We ran PBEsol on HSE06 geometries on Y on Al's site next to a vacancy of N in wurtzite AlN in P63mc (charge -1, spin 1, about Cs symmetry, nucleus: Al with 3 N at 1.90 to 1.95 Å, 2.91 Å from the atom with the most spin, mean of 2 alike) (remark: the ground state is unsure) and found that its quadrupole coupling eQVzz/h of ²⁷Al is -3.92 MHz and its net spin on the atom (in its Voronoi cell) is 0.257 electrons.

When a 4-layer stack of MoS2 in AbA CaC AcA CbC stacking (sites lettered from the bottom, anions in capitals) is calculated with rev-vdW-DF2 (remark: not checked against measurements; this method probably binds layers somewhat too strongly), the interlayer binding energy (per interface) is 22.68 meV/Å².

When a surface Si atom (bonded to 3 C, and to F of the adsorbate; level with the adsorbate-free surface's top heavy atom; one of 2 alike) beside reacted ClF3 (split into ClF (with no bond to the surface) and 2 × F (on Si)) on Si-face 4H-SiC(0001) with 1 ML of H in on-top sites (adsorbed at a surface density of 1.02 × 10¹⁴ per cm²) is calculated with r2SCAN on r2SCAN+rVV10 geometries (remark: other products may be lower), the Bader charge of Si (ground state) is 2.91 e and the Bader charge of Si (with the core hole, counting its charge) is 2.14 e.

We ran r2SCAN+rVV10 on a Cl atom (bonded to Mo; one of 2 alike) of intact adsorbed MoO2Cl2 on (111) facet of MgO, hydroxylated to 13.1 bridging OH per nm² (adsorbed at a surface density of 1.09 × 10¹⁴ per cm²) (remark: a bond of the surface opens) and found that its bond length Cl-Mo is 2.31 Å and its height above the adsorbate-free surface's top heavy atom is 4.9 Å.